Crystal; Symmetry; Case; Functional; Remark; Result
AuSn2; Pnnm; -; BEEF-vdW; doubtful: it relaxed to a cell whose proportions differ from the given one's by over 8%; density of states within about 0.2 eV of the Fermi energy 0.386 states/eV per atom
GeSSe; I2_12_12_1, orthorhombic; -; PET-MAD-S 1.6 (machine-learned potential); -; enthalpy of formation -0.36 eV/atom
Co2MgMn; P4/mmm, tetragonal; ε_biax = -0.75% in the (001) plane; DFT (PBEsol); -; lowest zone-center optical phonon frequency (negative if imaginary) 195.7 cm⁻¹
Hg4SSe4Zn; Imm2, orthorhombic; in the ZnCd4SSe4 lattice; HISS; -; calculated lowest direct band-gap energy E_dir 0.593 eV